According to r²SCAN ΔSCF, an O atom (of a hydroxyl; neighbours Zn at 2.02 Å (which has 4 O), Ga at 2.16 Å (5 O), In at 2.32 Å (6 O); H at 0.991 Å; 0.99 Å from the defect) at interstitial H (charge +1; as a hydroxyl; nearest metals Zn at 2.4 Å, Zn at 2.5 Å, In at 2.6 Å, Ga at 2.9 Å and In at 3.0 Å) in amorphous InGaZnO4 (cooled at 3 K/ps) (remark: a learned potential made the glass; includes a lasting rearrangement of the glass; without the cell's charged background, about 0.2 eV higher per unit of positive charge) has a ΔE_B(O 1s) with respect to the pristine-film O average of 1.10 eV.
According to PBEsol ΔSCF on r²SCAN geometries, a substitutional boron impurity at the silicon site paired with a substitutional phosphorus impurity at the silicon site in α-quartz SiO2 [P3221] (charge 0, atom: O with 1 P at 1.46 Å, 1.5 Å from the defect) (remark: such values missed their lab check) has an O 1s BE shift vs. pristine crystal of -1.29 eV.
At the HSE06 ΔSCF on r²SCAN geometries level, an O atom (of a hydroxyl; neighbours In at 2.18 Å (which has 6 O), In at 2.23 Å (6 O), In at 2.30 Å (5 O); H at 0.994 Å; 0.99 Å from the defect) at interstitial H (charge -1; as a hydroxyl; nearest metals In at 2.7 Å, In at 2.7 Å, In at 2.7 Å, In at 2.8 Å and In at 2.9 Å) in a-In-Ga-O (cation ratio In:Ga = 3:1) (remark: a learned potential made the glass; it may ionize in a larger cell; metals trap two of the electrons, and in HSE06 such forms are almost never as stable as charge +1; without the cell's charged background, about 0.2 eV higher per unit of positive charge) shows a ΔE_B(O 1s) with respect to the pristine-film O average of 0.80 eV.
According to HSE06 ΔSCF on r²SCAN geometries, an O atom (neighbours Zn at 2.00 Å (which has 5 O), In at 2.03 Å (5 O), In at 2.05 Å (4 O); 2.31 Å from the defect) at an O vacancy (charge +2; the missing O was bonded to 2 In and 2 Zn; nearest metals In at 2.1 Å, Zn at 2.6 Å, Zn at 2.6 Å, In at 2.7 Å and Zn at 3.2 Å) in a-In-Zn-O (cation ratio In:Zn = 1:3) (remark: not checked against measurements; a learned potential made the glass; includes a lasting rearrangement of the glass; without the cell's charged background, about 0.2 eV higher per unit of positive charge) has a ΔE_B(O 1s) with respect to the pristine-film O average of 0.46 eV.